DFT results

formula	space group	case	method	ΔM_tot per vacancy [μ_B]
tetragonal Sc3NiPd2	#123	neutral point defect v_Ni	r2SCAN meta-GGA	0.00